DFT results

## c-indium oxide, magnesium–titanium defect pair (MgIn–TiIn), charge +1, spin 1/2, on the In site with 6 O at a mean 2.18 Å and the In site with 6 O at a mean 2.19 Å, about C1 symmetry, nucleus: In with 6 O at 2.10 to 2.48 Å, 4.6 Å from the atom with the most spin
r²SCAN on HSE06 geometries results
remark: a lower, rearranged state exists
quadrupolar coupling constant CQ of ¹¹⁵In: -129 MHz
spin density integrated over the atom's Voronoi cell: 0.001 electrons